Calculated properties

r2SCAN molecular dynamics gives the recoil ejection of Se from the surface of single layer of WSe2 (50° off-normal (outward) kick at a random open azimuth to the topmost Se with 3 Se-W bonds to the surface, 7.022 eV, one trajectory, 1.51 nm² cell, 0 K) a kinetic energy of the Se along the normal (at 271.16 fs) of 0.36 eV.